DFT results

HfO₄Sn (No. 141); sX-LDA; calculated band gap 3.99 eV
HP3-silicon(IV) sulfide; DFT-HSE06; calculated band gap 4.23 eV
ordered Al₀.₂₅Ga₀.₇₅P (No. 156), shear strain of +3.6% between the [0001] and [1-100] directions; r2SCAN0; calculated band gap 2.93 eV
Ga₆InP₇ (No. 44); r2SCAN+D3(BJ)-ATM; calculated band gap 1.72 eV
ordered ZnS₀.₂₅Te₀.₇₅ (No. 160); DFT-HSE06; calculated band gap 1.42 eV
In3Ga2As4Sb (R3m), +2% biaxial strain in the (0001) plane; rVV10; calculated band gap 0.00 eV
Sr3Sc4O9 (R-3); DFT-PBEsol; calculated band gap 3.66 eV
rock-salt SnAs (Fm-3m), at 4 GPa; PBEsol+SOC; calculated band gap 0.00 eV
Au₃In (No. 194); DFT-HSE06; calculated band gap 0.00 eV
BiSbSc₂Ti₂ (No. 107); TM; calculated band gap 0.00 eV
Hf₂Ir₆Pt₃Zr (No. 12), biaxially strained by +1.5% in the (001) plane, cell otherwise fixed; DFT (LDA); calculated band gap 0.00 eV
AlAsO₆Sr₂ (No. 225), +1% [111] uniaxial strain; DFT-HSE06; calculated band gap 3.20 eV